the splitting of surface-bound AlCl2 into surface-bound AlCl and Cl on the Al/Co-terminated (110) face of CoAl already carrying 5.5 adsorbed phosphorus atoms per square nanometer (surface cell area 0.91 nm²) was studied in RPBE//rev-vdW-DF2 (remark: may include the slab's own magnetism; the saddle has no imaginary mode on a rigid slab; the surface itself rearranges), where its reverse activation barrier from the separately adsorbed products equals 0.16 eV.

the reaction Ru(cyclo[CCHCHCHCH])* → Ru* + cyclo[CCHCHCHCH]* on Ru/Si-terminated CsCl-type RuSi(110) precovered with 14.4 Si per nm² (0.97 nm² cell) was studied in rev-vdW-DF2 (remark: this method missed its lab check on clean surfaces' barriers; the surface itself rearranges; the layer rearranges into a higher form than its reference, and a lower one may exist; only an estimate, as no saddle converged), where its reverse activation barrier from the separately adsorbed products equals 2.00 eV.

Within optB88-vdW//rev-vdW-DF2, the reaction SiH3CH3* → SiH2CH3* + H* on Si-terminated tetragonal MoSi2(112) precovered with 5.6 I per nm² (1.24 nm² cell) (remark: the same calculation in rev-vdW-DF2 missed its lab check on clean surfaces' barriers; the layer rearranges into a higher form than its reference, and a lower one may exist; the surface itself rearranges; the barrier may be far too high, as the path may not begin at the reactant's lowest pose; the search may have missed a lower arrangement of the layer) is found to have a reverse activation barrier from the separately adsorbed products of 0.83 eV.

Within RPBE//rev-vdW-DF2, Si3H8* dissociating to SiH3SiH2* + SiH3* on Ni/Si-terminated NiSi(111) carrying 0.6 preadsorbed iPr-dad per square nanometre (1.54 nm² cell, iPr-dad: 1,4-diisopropyl-1,4-diazabutadiene) (remark: a lower path, on which other bonds change too, may exist) is found to have a reverse activation barrier from the separately adsorbed products of 2.29 eV and an energy of the transition state relative to the gas-phase reactant of 1.21 eV.

Within rev-vdW-DF2, dissociation of adsorbed SiHCl3 into adsorbed SiHCl2 and adsorbed Cl on Ni-terminated δ-Ni2Si(100), axes ordered b < a < c, at a PF3 precoverage of 2.9 nm⁻² (surface cell area 1.05 nm²) (remark: this method missed its lab check on clean surfaces' barriers; the layer rearranges into a higher form than its reference, and a lower one may exist) is found to have a reverse activation barrier from the separately adsorbed products of 1.16 eV, an energy of the transition state relative to the gas-phase reactant of -0.79 eV and an energy of the transition state less that on the clean surface, both relative to the gas of 0.53 eV.

the surface reaction SiH4* + Cl* ⟶ SiH3* + HCl* over Si-terminated TaSi2(10-12) with 9.2 nm⁻² of preadsorbed Cl (surface cell area 1.53 nm²) was studied in RPBE//rev-vdW-DF2 (remark: the surface itself rearranges; the layer rearranges into a higher form than its reference, and a lower one may exist; the layer has a lower arrangement that the search missed; the barrier may be too high, as the path starts above the reactants' lowest state; may include a further rebuilding of the surface; the layer is metastable; only an estimate, as no saddle converged), where its reverse activation barrier from the separately adsorbed products equals 3.04 eV.

Within rev-vdW-DF2, H loss from Ru(C6H6)(chd)* to give Ru(cyclo[CCHCHCHCHCH])(chd)*, with H left adsorbed, on Ru(0001) already covered by 1.3 adsorbed C6H6 per nm² (1.59 nm² cell, chd: 1,3-cyclohexadiene) (remark: this method missed its lab check on clean surfaces' barriers; an adsorbate's ring lies on the surface, and has nearly left its metal; the barrier may be too high, as the path starts above the reactants' lowest state) is found to have a reverse activation barrier from the separately adsorbed products of 3.07 eV.

Within optB88-vdW//rev-vdW-DF2, the elementary step NH3* → NH2* + H* on (CH3)3CN-covered Mo(321) with 3.0 preadsorbed (CH3)3CN per nm² (surface cell area 1.67 nm²) (remark: the same calculation in rev-vdW-DF2 missed its lab check on clean surfaces' barriers; the layer has a lower arrangement that the search missed; counts from the reactant's rearranged layer; the top may be too high, as its layer is in a higher form than the reactant's; the search may have missed a lower arrangement of the layer) is found to have a reverse activation barrier from the separately adsorbed products of 2.18 eV.

Within rev-vdW-DF2, the elementary step H2O* → OH* + H* on Ir(111) precovered with 1.9 cyclopentadienyl groups per nm² (surface cell area 1.61 nm²) (remark: this method missed its lab check on clean surfaces' barriers; the layer has a lower arrangement that the search missed; counts from the reactant's rearranged layer; the top may be too high, as its layer is in a higher form than the reactant's) is found to have a reverse activation barrier from the separately adsorbed products of 0.76 eV and an energy of the transition state relative to the gas-phase reactant of 0.35 eV.

the surface reaction WCl6* + Si* ⟶ WCl5* + SiCl* over Si-terminated tetragonal WSi2(112) with 14.5 nm⁻² of preadsorbed Si (surface cell area 1.24 nm²) was studied in r²SCAN+rVV10//rev-vdW-DF2 (remark: the same calculation in rev-vdW-DF2 missed its lab check on clean surfaces' barriers; the surface itself rearranges; the layer rearranges into a lower form than its reference; the search may have missed a lower arrangement of the layer), where its reverse activation barrier from the separately adsorbed products equals 2.65 eV.

the reaction Si3H8* → SiH3SiH2SiH2* + H* on Co/Si-terminated CoSi(100) precovered with 4.3 PF3 per nm² (1.17 nm² cell) was studied in optB88-vdW//rev-vdW-DF2 (remark: the same calculation in rev-vdW-DF2 missed its lab check on clean surfaces' barriers; an adsorbed state may be short-lived), where its reverse activation barrier from the separately adsorbed products equals 0.19 eV.

the reaction CuI* → Cu* + I* on Al-terminated θ-CuAl2(001) precovered with 6.8 I per nm² (surface cell area 1.46 nm²) was studied in optB88-vdW//rev-vdW-DF2 (remark: the same calculation in rev-vdW-DF2 missed its lab check on clean surfaces' barriers; the surface itself rearranges; an adsorbed atom has sunk below the surface; an adsorbed state may be short-lived; the saddle has no imaginary mode on a rigid slab; the saddle is mainly another motion than the bond's breaking; a reactant or product has no intact minimum), where its reverse activation barrier from the separately adsorbed products equals 0.42 eV.

Within RPBE//rev-vdW-DF2, the reaction SiH3Cl* → SiH3* + Cl* on Si-terminated NbSi2(10-12) precovered with 7.8 CH3O per nm² (1.53 nm² cell) (remark: the surface itself rearranges; the layer rearranges into a higher form than its reference, and a lower one may exist; the saddle has no imaginary mode on a rigid slab; the barrier may be too low, as DFT didn't follow the whole path) is found to have a reverse activation barrier from the separately adsorbed products of 1.50 eV.

Within rev-vdW-DF2, the fragmentation of surface-bound AlH(CH3)2 into AlH(CH3) and CH3 adsorbates on Al-terminated Al3Ta(110) after preadsorption of 5.7 × 10¹⁴ I atoms/cm² (surface cell area 1.4 nm²) (remark: this method missed its lab check on clean surfaces' barriers; the layer rearranges into a higher form than its reference, and a lower one may exist; an adsorbed state may be short-lived; only an estimate, as no saddle converged; further bonds break past the saddle) is found to have a reverse activation barrier from the separately adsorbed products of 0.03 eV.

Within RPBE//rev-vdW-DF2, SiH2Cl2* → SiHCl2* + H* on CoSi2(111), Si-terminated, 1.8 PF3 nm⁻² precoverage (surface cell area 1.12 nm²) is found to have a reverse activation barrier from the separately adsorbed products of 1.22 eV and an energy of the transition state relative to the gas-phase reactant of 0.81 eV.